Computed values

diamond cubic Si, substitutional Sn impurity complexed with a lattice vacancy, charge 0, spin 1, about D3d symmetry, nucleus: Si with 3 Si at 2.35 to 2.40 Å and 1 Sn at 2.86 Å, with the most spin, mean of 6 alike by r2SCAN on HSE06 geometries (remark: the ground state is unsure) → N↑ − N↓ in the atom's Voronoi cell 0.184 electrons